- SiO2(101) (α-cristobalite, 4.9 single silanols/nm²), band of the Si-O stretch of OH bonded to Si (mixed with the motion of the slab's own bonds; the lower in wavenumber of 2 such; one mode per cell) at the reacting site after the step O-SiMe3* + AlMe2(OiPr) → O-AlMe(OiPr)* + SiMe4 (earlier: SiMe3(NMe2) binds at O-H and loses NMe2 as HNMe2), cell area 1.6 nm²: r2SCAN+rVV10 (remark: the product may have lower forms) average length of the stretching bonds 1.627 Å, bond-parallel Cartesian force constant k_∥ between the two bonded atoms 26.6 eV/Å², relative contribution of the named vibration to the band 77 %